Tl4Sr8AuNb11O40 [P4/m] by r2SCAN meta-GGA => formation energy per atom -2.76 eV/atom
CsZr2N3 [I4/mmm] by HSE06 hybrid DFT => calculated band gap 1.91 eV
AgCuReCl6 [R3] by r2SCAN+rVV10 => D_calc 4.75 g/cm³, energy above the convex hull of competing phases 37 meV atom⁻¹, cohesive energy per atom 3.36 eV/atom
Mo2GaN [P6_3/mmc] by DFT (PBEsol) => D_calc 9.16 g/cm³, energy above the convex hull of competing phases 142 meV atom⁻¹, Fermi-level density of states 0.80 per eV per atom
Fe7AlB6 [P-1], element: Al by r2SCAN meta-GGA => γ (most stable face and termination) 2.19 J/m^2, work function of the most stable termination of the lowest-energy surface 4.90 eV, Al fraction of the lowest-energy surface in top view 17 %
La2Zr2O5Se2 [I4/mmm] by r2SCAN meta-GGA => compression modulus 112 GPa
FeCoPt2 [P4/mmm] by r2SCAN meta-GGA => D_calc 15.35 g/cm³, energy above the convex hull of competing phases -31 meV atom⁻¹, cohesive energy per atom 5.46 eV/atom, Fermi-level density of states 0.42 per eV per atom
MgPt5Zn2 [I4/mmm] by r2SCAN meta-GGA => net spin moment 0.00 μB/atom
Ti3GeSi5 [C2] by r2SCAN meta-GGA => volume per atom 14.3 Å3/atom
Sr7Ge2Te3 [C2/m], (101)-oriented surface by r2SCAN+rVV10 => γ_surf 0.51 J/m^2
MgNiIr [Imma] by DFT (PBEsol) => D_calc 10.61 g/cm³, energy above the convex hull of competing phases 18 meV atom⁻¹, Fermi-level density of states 0.74 per eV per atom
TiNb4S4 [Cm] by r2SCAN meta-GGA => D_calc 5.90 g/cm³, energy above the convex hull of competing phases 20 meV atom⁻¹, cohesive energy per atom 5.82 eV/atom, Fermi-level density of states 0.39 per eV per atom
Hf4AuH3 [P-4m2] by r2SCAN meta-GGA => calculated band gap 0.00 eV
ordered K0.5Na0.5Ag2VO4 [P-1] by r2SCAN+rVV10 => D_calc 5.00 g/cm³, energy above the convex hull of competing phases 40 meV atom⁻¹, cohesive energy per atom 4.57 eV/atom
Pd11S2 [P-4m2] by r2SCAN meta-GGA => D_calc 9.88 g/cm³, energy above the convex hull of competing phases 77 meV atom⁻¹, cohesive energy per atom 4.00 eV/atom
FeAlN [P4/nmm], (001)-oriented surface by r2SCAN meta-GGA => γ_surf 1.33 J/m^2
MnCo4Al5 [R-3m] by r2SCAN, harmonic => frequency of the lowest-lying optic mode at the Brillouin-zone centre (r²SCAN, imaginary taken as negative) 131 1/cm, highest Γ-point phonon frequency without LO-TO splitting (r2SCAN) 383 1/cm, lowest cell-doubling phonon frequency (r2SCAN, negative if imaginary) 75 1/cm, most negative vibrational frequency with the r2SCAN meta-GGA (0 if all frequencies are real) 0 1/cm, highest lattice vibrational frequency from the r2SCAN meta-GGA 408 1/cm, first moment of the normalized r2SCAN phonon density of states 264 1/cm
Si40C39 [I-4] by r2SCAN meta-GGA => modulus of rigidity (G) 188 GPa, elastic modulus 439 GPa
delafossite LaCuO2 by r2SCANh => calculated band gap 3.63 eV
ordered Ba1.5Sr1.5BeO4 [C2] by an optimally tuned hybrid (PBE-based) => tuned short-range Hartree–Fock exchange fraction 25.3 %, quadratic spread of the Wannier function used to tune the functional 1.51 Å²
Ta2NbC3 [Cmcm] by HSE06 hybrid DFT => calculated band gap 0.00 eV
Ta9C10 [P-1] by r2SCAN meta-GGA => net spin moment 0.00 μB/atom
Na2TiGeO5 [P4/nmm] by r2SCAN meta-GGA => compression modulus 94 GPa
MgBe4Se2S3 [Imm2] by r2SCAN+rVV10 => D_calc 3.09 g/cm³, energy above the convex hull of competing phases 58 meV atom⁻¹, cohesive energy per atom 4.37 eV/atom